Crystal & Symmetry & Method & Mean high-frequency relative permittivity & Long-wavelength refractive index n_∞ averaged over polarisation directions & Birefringence (n_e − n_o) \\
\hline
KBr2Cl & R-3m, No. 166 & DFT (PBEsol) & 3.074 & 1.753 & 0.807 \\
ThOsH6 & R-3m, No. 166 & AK13 & 7.686 & 2.772 & 0.108 \\